[r²SCAN+rVV10] clean silicon (100) surface with p(2×2) dimer buckling, band of the symmetric C-H stretch of CH3 bonded to Si (3 modes per cell) at the reacting site after the step SiMe3Cl → SiMe3* + Cl*, 1.2 nm² surface cell (remark: not checked against measurements; this method's intensities are noisy on Si and Ge, and weak ones by twofold or more; the product may have lower forms): infrared band strength per cell for out-of-plane polarisation = 1.7 km/mol